Simulation summary

amorphous HfO2 between TaN(001) electrodes with 4.8 more O per nm², Ta atom (bonded to 5 N at 1.90 to 2.42 Å; 1.9 Å from the defect's centre; in the electrode's outer plane) at an O vacancy (2.0 Å into the amorphous HfO2 from the electrode's outer plane) in a stack / PBEsol ΔSCF on r2SCAN geometries (remark: atoms' shifts narrowly missed their lab check; one small model of the interface; the stack has a lower, rebuilt form; includes a wider rearrangement of the stack; atoms move off their sites) / E_B^F(Ta 4f, solid) − E_B^V(Ta 4f, TaF5 gas) -11.34 eV / E_B(Ta 4f) − mean E_B(Ta 4f, defect-free electrode interior) 0.05 eV / Ta 4f binding energy shift due to initial-state effects, relative to the line averaged over the electrode interior before the defect is introduced -0.18 eV / core-hole relaxation part of the Ta 4f chemical shift with respect to the average line inside the electrode in the pristine structure 0.23 eV